Calculated properties

| Formula | System | Theory | Remark | Result |
|---|---|---|---|---|
| amorphous HfO2 with 6.7 OH per nm² | C atom (bonded to 3 H and C; one of 3 alike) of intact adsorbed tBuNH2, coverage 0.84 per nm² | PBEsol ΔSCF on r2SCAN+rVV10 geometries | its lab check passed, but had no case like this; one small patch, and a learned potential made the glass | C 1s BE (vs. E_vac of the adsorbate-free surface, one-point calibration to experiment) 289.46 eV |
| clean β-Si3N4(0001) surface | C atom (bonded to 2 H and C, and to Si of the surface) of intact adsorbed GaEt3, coverage 0.67 × 10¹⁴ cm⁻² | r2SCAN ΔSCF on r2SCAN+rVV10 geometries | its lab check passed, but had no case like this; the surface is metastable, as it has a lower form; partly dissociated, with a bond stretched by over 18%; at best metastable, as a reacted form is lower | C 1s BE (vs. E_vac of the adsorbate-free surface, one-point calibration to experiment) 290.08 eV |
| α-cristobalite SiO2(101) with surface Si-H at 4.9 per square nanometre | C atom (in C5H9O2; bonded to H, O and 2 C) of reacted acetylacetone (enol) (turned into C5H9O2 (with H from the slab, on Si)), coverage 0.61 × 10¹⁴ cm⁻² | PBEsol ΔSCF on r2SCAN+rVV10 geometries | its lab check passed, but had no case like this; other products may be lower | C 1s BE (vs. E_vac of the adsorbate-free surface, one-point calibration to experiment) 291.95 eV |
| hydroxylated β-Ga2O3(010) (5.8 terminal OH/nm², 5.8 bridging OH/nm²) | C atom (in C4H10GaO3; bonded to 2 H, C and Ga; C-C 1.54 Å, C-Ga 1.97 Å) of the adsorbed product of the step O-GaEt2* + O3 → O-GaEt(CH2CH2-OOOH)* (earlier: GaEt3 binds at O-H and loses Et as C2H6), coverage 0.73 × 10¹⁴ cm⁻² | PBEsol ΔSCF on r2SCAN+rVV10 geometries | its lab check passed, but had no case like this; the product may have lower forms | C 1s BE (vs. E_vac of the adsorbate-free surface, one-point calibration to experiment) 288.59 eV |
| hydroxylated monoclinic ZrO2 (-111) facet with 4.5 μ-OH groups per nm² | C atom (bonded to 3 H and C) of intact adsorbed HexSH, coverage 0.75 × 10¹⁴ cm⁻² | HSE06 ΔSCF on r2SCAN+rVV10 geometries | its lab check passed, but had no case like this; at best metastable, as a reacted form is lower | C 1s BE (vs. E_vac of the adsorbate-free surface, one-point calibration to experiment) 289.54 eV |
| surface-hydroxylated (0001) α-Al2O3 (areal density of bridging OH = 15.3 nm⁻²) | C atom (in C12H29N3Ta; bonded to N and 3 C) of the adsorbed product of the step O-H* + Ta(NtBu)(NEt2)3 → O-Ta(NtBu)(NEt2)2* + HNEt2, coverage 0.73 × 10¹⁴ cm⁻² | r2SCAN ΔSCF on r2SCAN+rVV10 geometries | its lab check passed, but had no case like this; the product may have lower forms | C 1s BE (vs. E_vac of the adsorbate-free surface, one-point calibration to experiment) 289.75 eV |
| Si(100)-(2×1), with one Cl on each dimer atom | C atom (in CH3; bonded to 3 H, and to Si of the surface) of reacted ZnMe2 (split into CH3ClZn (with Cl from the slab, with no bond to the surface) and CH3 (on Si)), coverage 0.85 per nm² | r2SCAN ΔSCF on r2SCAN+rVV10 geometries | its lab check passed, but had no case like this; other products may be lower | C 1s BE (vs. E_vac of the adsorbate-free surface, one-point calibration to experiment) 289.24 eV |
| pristine copper (111) substrate | C atom (bonded to 3 H and In; one of 2 alike) of intact adsorbed (3-dimethylaminopropyl)dimethylindium, coverage 1.14 × 10¹⁴ cm⁻² | r2SCAN ΔSCF on r2SCAN+rVV10 geometries | its lab check passed, but had no case like this; partly dissociated, with a bond stretched by over 18%; at best metastable, as a reacted form is lower | C 1s binding energy (referenced to the Fermi level, calibrated to one measured line) 282.73 eV |